Crystal & Symmetry & lab value & Theory & Static dielectric constant \\
\hline
ZnTe$_6$O$_{13}$ & R-3 & - & r²SCAN & 26.2 \\
neodymium tin oxide (Nd$_2$Sn$_2$O$_7$) & Fd-3m & - & r²SCANh & 16.5 \\
Sr2Sc2(B2O5)(BO3)2 & P-1 & - & r²SCAN0 & 10.2 \\
Fe2GeO4 & Fd-3m & - & r²SCAN+U, with PBEsol+U's ε∞ & 10.9 \\
Al$_2$Te$_4$O$_{11}$ & Pc & - & HSE & 9.9 \\
Ca3Al2Si3O12 & Ia-3d & static permittivity 8.53 (grossular, 298 K) & r²SCANh & 8.4 \\
lithium titanium antimonide (Li$_{11}$TiSb$_5$) & Cm & - & r²SCAN & 17.1 \\
scheelite-type ScVO$_4$ & - & - & r²SCAN & 21.8 \\